Calculated properties

* ScHfRuRh in P4mm: DFT-r2SCAN spectral position of the reflectivity minimum 430 nm, dip reflectivity R_dip 38 %
* Ti2NbMn in P4/mmm: DFT-r2SCAN spectral position of the reflectivity minimum 580 nm, dip reflectivity R_dip 56 %
* Ba2AuSn in P2_1/m: DFT-r2SCAN spectral position of the reflectivity minimum 410 nm, dip reflectivity R_dip 26 %
* Co3RhSe8 in C2/m: r²SCAN+rVV10 spectral position of the reflectivity minimum 690 nm, dip reflectivity R_dip 46 %